Calculated properties

r2SCAN+rVV10 predicts that trigonal HfPoS (P3m1, no. 156) has an interband imaginary permittivity ε″ at 0.5 eV of 0.39, an interband imaginary permittivity ε″ at 0.75 eV of 3.2, an interband imaginary permittivity ε″ at 1 eV of 13, an interband imaginary permittivity ε″ at 1.25 eV of 28, an interband imaginary permittivity ε″ at 1.5 eV of 23 and an interband imaginary permittivity ε″ at 2 eV of 4.2. DFT-r2SCAN gives tetragonal MoFe3 (P4/mmm, no. 123) an interband imaginary permittivity ε″ at 0.5 eV of 73, an interband imaginary permittivity ε″ at 0.75 eV of 63, an interband imaginary permittivity ε″ at 1 eV of 43, an interband imaginary permittivity ε″ at 1.25 eV of 36, an interband imaginary permittivity ε″ at 1.5 eV of 32 and an interband imaginary permittivity ε″ at 2 eV of 25. DFT-r2SCAN predicts that orthorhombic Nb3B4 (Immm, no. 71) has an interband imaginary permittivity ε″ at 3 eV of 16 and an interband imaginary permittivity ε″ at 5 eV of 12. DFT-r2SCAN gives hexagonal Cu2Au3Zn3 (P-62m, no. 189) an interband imaginary permittivity ε″ at 0.5 eV of 100, an interband imaginary permittivity ε″ at 0.75 eV of 52, an interband imaginary permittivity ε″ at 1 eV of 30, an interband imaginary permittivity ε″ at 1.25 eV of 20, an interband imaginary permittivity ε″ at 1.5 eV of 11 and an interband imaginary permittivity ε″ at 2 eV of 10.